First-principles data

Within optB88-vdW, Mg4PI5 (P-62m, No. 189) (remark: without LO-TO splitting) is found to have a highest-frequency Γ mode without LO–TO splitting of 386 cm⁻¹.